HSE06 run on Cs3Rb2InCl6 (C2/m) finished: calculated least direct gap = 4.40 eV, calculated band gap with spin-orbit coupling = 4.19 eV
HSE06 run on Rb2(O2)Br2 (P-3m1) finished: calculated least direct gap = 3.25 eV
HSE06 run on Ag9Si2O8(NO3) (P1) finished: calculated least direct gap = 1.61 eV, calculated band gap with spin-orbit coupling = 1.50 eV
HSE06 run on CoBr2·6H2O (C2/m) finished: calculated least direct gap = 4.73 eV
HSE06 run on Zn4(P2S6)3 (C2/m) finished: calculated least direct gap = 2.82 eV, calculated band gap with spin-orbit coupling = 2.77 eV
HSE06 run on Cs2KAl3F12 (R-3m) finished: calculated least direct gap = 9.42 eV, calculated band gap with spin-orbit coupling = 9.40 eV
r2SCAN+rVV10 run on Sr5Sn2P6 (Pbam) finished: calculated least direct gap = 0.47 eV, calculated band gap with spin-orbit coupling = 0.38 eV
HSE06 run on C13H11CuN3O5S (P1) finished: calculated least direct gap = 3.53 eV